Computed values

GdAlO3 (R-3c) by MACE-MPA-0 (machine-learned potential) (remark: without LO-TO splitting) => ω_max(Γ) 740 1/cm
SrAuZn2Sn (I4mm) by WC (remark: without LO-TO splitting) => ω_max(Γ) 193 1/cm
AgAuSn₂ (#123), same cell size and shape as AgInSn₂ by HSEsol (remark: without LO-TO splitting) => ω_max(Γ) 78 1/cm
Pb₂SnGeP₄ (#82) by optB88-vdW (remark: without LO-TO splitting) => ω_max(Γ) 326 1/cm